Calculated properties

* YMn2Al2C (P4/mmm), Si substituting for C, 1 in 4: HSE06 (remark: doubtful) substitution energy E_sub -2.6 eV